According to r²SCAN, the Ni-Ir-Ga compound NiIr2Ga3 (P4/mmm, no. 123) has a mean Bader charge (Ni) of -0.30 e, a mean Bader charge (Ir) of -0.91 e and a mean Bader charge (Ga) of 0.71 e.
According to r2SCAN+U, Mn2VF8 (manganese vanadium fluoride) (I-42m, no. 121) has a mean Bader charge (Mn) of 1.74 e, a mean Bader charge (V) of 2.39 e and a mean Bader charge (F) of -0.73 e.
At the r2SCAN+rVV10 level, CsErTa6Cl18 (cesium erbium tantalum chloride) (P-31c, no. 163) shows a mean Bader charge (Cs) of 0.91 e, a mean Bader charge (Er) of 2.15 e, a mean Bader charge (Ta) of 1.43 e and a mean Bader charge (Cl) of -0.65 e.
At the r²SCAN level, Ta3SiS6 (P6_3/mcm, no. 193) shows a mean Bader charge (Ta) of 1.66 e, a mean Bader charge (Si) of 1.14 e and a mean Bader charge (S) of -1.02 e.
According to r²SCAN, K3TeF7 (Cm, no. 8) has a mean Bader charge (K) of 0.90 e, a mean Bader charge (Te) of 2.75 e and a mean Bader charge (F) of -0.78 e.
According to r²SCAN, Tc4Si7 (technetium silicide) (P-4c2, no. 116) has a mean Bader charge (Tc) of -0.52 e and a mean Bader charge (Si) of 0.30 e.
According to r2SCAN+U, iron(II) titanate (FeTiO3) (Cmcm, no. 63) has a mean Bader charge (Fe) of 1.49 e, a mean Bader charge (Ti) of 2.31 e and a mean Bader charge (O) of -1.27 e.
At the r2SCAN+rVV10 level, Au3SnSb (gold tin antimonide) (P2_1/m, no. 11) shows a mean Bader charge (Au) of -0.47 e, a mean Bader charge (Sn) of 0.87 e and a mean Bader charge (Sb) of 0.54 e.
According to r²SCAN, YIn(AsO4)2 (I-4m2, no. 119) has a mean Bader charge (Y) of 2.33 e, a mean Bader charge (In) of 2.13 e, a mean Bader charge (As) of 2.83 e and a mean Bader charge (O) of -1.27 e.
At the r2SCAN+U level, KPu2Cl7 (potassium plutonium chloride) (Cmmm, no. 65) shows a mean Bader charge (K) of 0.93 e, a mean Bader charge (Pu) of 2.09 e and a mean Bader charge (Cl) of -0.73 e.
At the r²SCAN level, the Mg-Ir-Au compound Mg6Ir2Au (P-3m1, no. 164) shows a mean Bader charge (Mg) of 1.54 e, a mean Bader charge (Ir) of -3.68 e and a mean Bader charge (Au) of -1.85 e.
According to r²SCAN, the La-Mn-Zn compound La4MnZn (C2/m, no. 12) has a mean Bader charge (La) of 0.62 e, a mean Bader charge (Mn) of -0.94 e and a mean Bader charge (Zn) of -1.56 e.
According to r²SCAN, SrPtZnGa (R3m) has a mean Bader charge (Sr) of 1.40 e, a mean Bader charge (Pt) of -1.54 e, a mean Bader charge (Zn) of -0.06 e and a mean Bader charge (Ga) of 0.20 e.
At the r²SCAN level, Ag3ZnCr8Se16 (silver zinc chromium selenide) (R3m, no. 160) shows a mean Bader charge (Ag) of 0.37 e, a mean Bader charge (Zn) of 0.84 e, a mean Bader charge (Cr) of 1.25 e and a mean Bader charge (Se) of -0.75 e.
At the r²SCAN level, ScCu2Zn9 (P6/mmm) shows a mean Bader charge (Sc) of 1.36 e, a mean Bader charge (Cu) of -0.31 e and a mean Bader charge (Zn) of -0.08 e.
According to r²SCAN, Rh3Zn2Ge (Cmmm) has a mean Bader charge (Rh) of -0.51 e, a mean Bader charge (Zn) of 0.50 e and a mean Bader charge (Ge) of 0.52 e.